Simulation summary

Sc2O3 (scandia) [R-3c], at 6 GPa by DFT-PBEsol => effective mass of electrons 1.61 m0
27R-silicon carbide, -1% uniaxial strain along [1-100] by DFT-PBEsol => effective mass of electrons 0.39 m0 [experiment: unstrained SiC (α, wurtzite, P63mc): electron mass = 0.6 m_e]
Ag3PS4 (silver tetrathiophosphate) [Pmn21], +2.4% biaxial strain in the (001) plane by DFT-PBEsol => effective mass of electrons 0.22 m0
HfSnSSe3 [P3m1] by r²SCAN+rVV10 => effective mass of electrons 0.41 m0
ordered W0.5Mo0.5S0.5Se1.5 [P3m1], +2% uniaxial strain along [11-20], other dimensions held by GFN1-xTB (tight binding) => effective mass of electrons 0.90 m0
Ag6AsPS6 [R3], -1.2% uniaxial strain along [0001] by DFT-PBEsol => effective mass of electrons 0.45 m0
KVH3 [Pm-3m] by DFT-r2SCAN (remark: doubtful) => effective mass of electrons 1.21 m0
W3MoS6Se2 [Imm2], +2% biaxial strain in the (010) plane, other dimensions held by GFN1-xTB (tight binding) => effective mass of electrons 0.69 m0
InSbSe3 [R3m], -0.75% biaxial strain in the (0001) plane by mBJ => effective mass of electrons 0.21 m0
Cs2SnCl3I3 [R3m] by DFT-PBE => effective mass of electrons 0.38 m0
ordered RbTa0.5Nb0.5O3 [Fm-3m] by WC => effective mass of electrons 0.39 m0
Li2Co3TaO8 [R-3m], -1% uniaxial strain along [0001] by DFT-PBE => effective mass of electrons 1.08 m0
Sr2TiSnO6 [P4/m], -0.75% biaxial strain in the (110) plane by rev-vdW-DF2 => effective mass of electrons 0.43 m0
TiSiO4 [Cmmm] by DFT (LDA) => effective mass of electrons 0.81 m0
ordered Sr0.5Ca0.5SnO3 [P4/mmm] by DFT-PBE => effective mass of electrons 0.19 m0
cubic strontium stannate by DFT-PBEsol => effective mass of electrons 0.20 m0
MoSeTe [P-6m2] by DFT (LDA) => effective mass of electrons 0.71 m0
BiGaO3 [I4/mcm] by DFT (LDA) => effective mass of electrons 0.23 m0
Sr2Bi2Se5 [P-3m1] by r²SCAN+rVV10 => effective mass of electrons 0.24 m0
Li2SbNbO6 [P4/m] by DFT-PBEsol => effective mass of electrons 0.35 m0
MgTiO3 (magnesium metatitanate) [P4mm] by SCAN (remark: doubtful) => effective mass of electrons 1.03 m0
Pb2In2O5 [Ima2] by DFT-PBE => effective mass of electrons 0.47 m0
Na2TaNbO6 [Pmm2] by DFT-r2SCAN (remark: doubtful) => effective mass of electrons 0.45 m0
4H-zinc sulphide by DFT (LDA) => effective mass of electrons 0.16 m0 [experiment: ZnS (phase not stated): electron mass = 0.27 m_e]
K2Be2AsBi [P-6m2] by DFT-PBE => effective mass of electrons 0.45 m0
orthorhombic germanium monoselenide, +1.5% uniaxial strain along [001] by rSCAN => effective mass of electrons 0.26 m0
ordered GaP0.5As0.5 [Pmn21], +1% biaxial strain in the (001) plane by mBJ (remark: doubtful) => effective mass of electrons 0.22 m0
Sr2HfPbO6 [P4/mmm] by DFT-PBEsol => effective mass of electrons 0.22 m0
Pb3HfTi2O9 [Cmmm], at 8 GPa by r²SCAN+rVV10 (remark: doubtful) => effective mass of electrons 0.75 m0
CaPbZr2O6 [Pmm2] by PBE+U (remark: doubtful) => effective mass of electrons 0.90 m0
BaCaO2 [P-6m2] by DFT-PBE => effective mass of electrons 0.66 m0
ScAlO3 (scandium aluminate) [C2/m] by DFT-PBEsol => effective mass of electrons 1.32 m0